Task: estimate the transition-state theory on optB88-vdW//r2SCAN+rVV10 result for the reaction O-H* + WCl5 → O-WCl4* + HCl at a full inhibitor layer of acetic acid (bound by AcOH + OH* → C2H3O2* + H2O; 3.4 per nm²) on amorphous SiO2 surface bearing 4.1 OH groups per nm² (10 Pa gas pressure, 1.45 nm² cell) (remark: not checked against measurements; one patch of a glass that a learned potential made; the slab has a lower form; with estimated vibrations).
Answer: log k (base 10, k in s⁻¹) for the surface reaction from the adsorbed state at 400 °C -6.2